DFT results

We ran r2SCAN+rVV10 on the etch step F2(g) → F (on a further Si and a further Si) + F (on a further Si), with the surface's Si-Si parted (the first reaction of F2 near the C-Si back bond of (*Si)CF3; once the site has reacted with 2 F2; C in place of the reacting Si atom) on (2×1) Si(100) with one fluorine atom chemisorbed on each atom of the surface dimers (1.18 nm² supercell) (remark: not checked against measurements) and found that its reactant adsorption energy (negative if bound) is -0.17 eV and its E_rxn (product minus isolated reactants) is -5.71 eV.
When the reaction SiH2Cl2(g) → SiHCl2* + H* (dissociative adsorption) at the two atoms of one dimer (bare Ge and bare Ge) on adsorbate-free Ge(001)-(2×1) strained biaxially by −3.0% in the surface plane (surface cell area 2.41 nm²) is calculated with HSE06-D3(BJ)//r2SCAN+rVV10 (remark: not checked against measurements), the adsorption energy before reaction (negative if bound) is -0.59 eV and the energy change on going from the separated reactants to the product is -1.91 eV.
When the reaction O-Mg(C5H5)* + H2O → O-Mg(OH)* + CpH (co-reactant's ligand exchange; following O-H* + MgCp2 → O-Mg(C5H5)* + CpH; the grafted Mg is bonded to one O and one OH of the surface) on α-cristobalite SiO2(101) with single silanols (one OH per surface Si) at 4.9 per nm² (surface cell area 1.63 nm²) is calculated with ωB97M-V//r2SCAN+rVV10 with a CCSD(T) cluster correction (remark: not checked against measurements), the adsorption energy before reaction (negative if bound) is -0.98 eV, the reaction energy after desorption of the gaseous product, relative to the separated reactants is -0.11 eV, the E(adsorbed products) − E(separated reactants), before desorption is -0.79 eV and the desorption energy of the gas-phase product is 0.68 eV.
When the reaction O-Hf(MeCp)2(OMe)* + H2O → O-Hf(MeCp)2(OH)* + MeOH (co-reactant's ligand exchange; following O-H* + Hf(MeCp)2Me(OMe) → O-Hf(MeCp)2(OMe)* + CH4; the grafted Hf is bonded to one O of the surface) on hydroxylated m-HfO2(-111) with 2.3 terminal and 2.3 bridging OH groups per nm² (surface cell area 1.31 nm²) is calculated with r2SCAN+rVV10 (remark: not checked against measurements), the adsorption energy before reaction (negative if bound) is -1.28 eV, the reaction energy after desorption of the gaseous product, relative to the separated reactants is 0.02 eV, the E_rxn at the most stable site found (separated products vs. separated reactants) is -0.18 eV, the E(adsorbed products) − E(separated reactants), before desorption is -0.58 eV and the desorption energy of the gas-phase product is 0.59 eV.
When the etch step CH2F2(g) → CH2F (on 1 N) + F (on 1 Ga) (CH2F2 breaking its C-F bond) on clean (10-10) facet of GaN (0.99 nm² supercell) is calculated with RPBE//r2SCAN+rVV10 (remark: not checked against measurements), the reactant adsorption energy (negative if bound) is 0.04 eV and the E_rxn (product minus isolated reactants) is -1.79 eV.
When the reaction SnH4(g) → SnH3* + H* (dissociative adsorption) at the two atoms of one dimer (bare Ge and bare Ge) on 2×1 reconstruction of the clean Si(001) surface (surface cell area 2.36 nm²) is calculated with HSE06-D3(BJ)//r2SCAN+rVV10 (remark: not checked against measurements), the adsorption energy before reaction (negative if bound) is -0.70 eV and the energy change on going from the separated reactants to the product is -2.12 eV.
We ran RPBE//r2SCAN+rVV10 on the ligand transfer F* + Hhfac → hfac* + HF, which hands hfac to a top Hf atom (originally bonded to 6 F) on (-111)-oriented HfF4 surface (surface unit cell of 1.78 nm²) (remark: not checked against measurements) and found that its adsorption energy before reaction (negative if bound) is 0.56 eV, its ΔE_r from isolated reactants to desorbed products is 0.54 eV, its energy of the adsorbed products relative to the separated reactants, before desorption is 0.40 eV and its desorption energy of the volatile product is 0.15 eV.
When the reaction NH2(g) + H* → NH3(g) (abstraction by a radical) at a surface Si atom at a step's edge on H-covered (000-1) surface of the 4H polytype of SiC, with bilayer steps (surface cell area 2.62 nm²) is calculated with RPBE//r2SCAN+rVV10 (remark: not checked against measurements), the adsorption energy before reaction (negative if bound) is -0.01 eV, the reaction energy after desorption of the gaseous product, relative to the separated reactants is -1.08 eV, the E(adsorbed products) − E(separated reactants), before desorption is -1.08 eV and the desorption energy of the gas-phase product is 0.00 eV.
We ran RPBE//r2SCAN+rVV10 on the etch step *NH + HCl(g) → Cl (on 1 Si) + *NH-H (HCl splitting its H-Cl bond; once the site has reacted with 1 HCl) on bare β-Si3N4(0001) (1.50 nm² cell) (remark: not checked against measurements; the surface is metastable, as it has a lower form) and found that its reactant adsorption energy (negative if bound) is -0.15 eV and its E_rxn (product minus isolated reactants) is -1.38 eV.
We ran rev-vdW-DF2//r2SCAN+rVV10 on the reaction GeH4(g) → GeH3* + H* (dissociative adsorption; GeH3 goes to the P atom and H to the Ge atom) at the two atoms of one dimer (bare Ge and bare P) on 2×1 reconstruction of the clean Ge(001) surface (surface cell area 2.56 nm²) (remark: not checked against measurements) and found that its adsorption energy before reaction (negative if bound) is -0.27 eV and its energy change on going from the separated reactants to the product is -1.13 eV.